Simulation summary

TaN (tantalum nitride) [P$\bar{6}$2m, #189], ε structure, uniaxial tensile stress in the [10$\bar{1}$0] direction by r2SCAN → Ta-N bond length (most elongated bond of this type) under a tensile strain of 12.5% 2.146 Å, Ta-N bond length (most elongated bond of this type) under a tensile strain of 15% 2.166 Å, Ta-N bond length (most elongated bond of this type) under a tensile strain of 17.5% 2.185 Å, Ta-N bond length (most elongated bond of this type) under a tensile strain of 20% 2.198 Å, Ta-N bond length (most elongated bond of this type) under a tensile strain of 22.5% 2.212 Å, Ta-N bond length (most elongated bond of this type) under a tensile strain of 25% 2.209 Å